First-principles data

With r2SCAN, we obtain for LiSr2TaN3F [Pbca] a conduction-band effective mass of 2.50 m_e.
Calculations on cubic Sr2Si [Fm-3m] with r2SCAN yield a conduction-band effective mass of 0.68 m_e.